## Ca<sub>8</sub>Pd<sub>2</sub>Zn (Cm, monoclinic)
r2SCAN results
mean Bader atomic volume of calcium: 21.0 Å³
mean Bader atomic volume of palladium: 59.2 Å³
mean Bader atomic volume of zinc: 60.9 Å³

## IrSiZn<sub>2</sub> (P6<sub>3</sub>/mmc, hexagonal)
r2SCAN results
single-crystal elastic constant C11: 313 GPa
single-crystal elastic constant C12: 189 GPa
single-crystal elastic constant C13: 63.5 GPa
single-crystal elastic constant C33: 275 GPa
single-crystal elastic constant C44: 57.2 GPa

## In<sub>7</sub>Pt<sub>2</sub>Sc (I4/mmm, tetragonal)
r2SCAN results
In 5p PDOS per atom integrated over occupied states: 2.0
band center ε_5p − E<sub>F</sub> of occupied In states: -3.61 eV

## olivine-type GeInLiO<sub>4</sub>
r2SCAN results
hole eff. mass (b direction): 0.96 mₑ
c-axis hole mass m<sub>h</sub>,c: 6.2 mₑ
hole effective mass along the a axis: 30 mₑ